Computed values

Hg3CdSe2Te2 (R3m) | PBEsol | lowest optical phonon at the zone centre (negative if imaginary): 17.10 cm⁻¹
intermetallic Ag2Ni3Sn2 (R-3m, rhombohedral) | MACE-MPA-0 (machine-learned potential) (remark: without LO-TO splitting) | highest zone-center phonon: 211 cm⁻¹
intermetallic MgScSn2 (P4/mmm, tetragonal) | AM05 | computed band gap: 0.00 eV
cesium scandium sulfide (CsScS2) (P6_3/mmc, hexagonal), -1.5% [1-100] uniaxial strain | HSE06 | volume: 25.6 Å³ per atom
cesium gold cadmium iodide (Cs2AuCdI) (P4/nmm, tetragonal), P = 8 GPa | HSEsol+SOC | computed band gap: 0.00 eV
intermetallic MgTiZn2 (Fm-3m, cubic) | r²SCAN (remark: doubtful: two programs disagree under PBEsol) | electron-phonon coupling constant λ: 0.212
rhodium aluminide (P4_2/mmc, tetragonal) | LDA | volume: 13.6 Å³ per atom
strontium calcium mercury germanide (Sr3CaHg2Ge2) (P-4m2, tetragonal) | r²SCAN | formation energy: -0.65 eV per atom
Cu2InBSe4 (I-4) | PET-OMAD-S (machine-learned potential) | formation energy: -0.25 eV per atom
rhodium aluminum iodide (RhAlI6) (C2, monoclinic) | SevenNet-0+D3(BJ) (machine-learned potential) | formation energy: -0.81 eV per atom
Mg5TeSe4 (Immm, orthorhombic) | PBEsol | lowest optical phonon at the zone centre (negative if imaginary): 58.91 cm⁻¹
Cs2CdS2 (Ibam) | PBEsol | shear modulus (Hill average): 7.04 GPa | Young's modulus (Hill average): 19.09 GPa | Poisson's ratio (Hill average): 0.356 | longitudinal speed of sound in a polycrystal: 2.692 km/s | transverse speed of sound in a polycrystal: 1.272 km/s